DFT results

tetragonal Li3VS4 (space group I-42m, No. 121) | r2SCAN+rVV10 | bulk modulus K: 34 GPa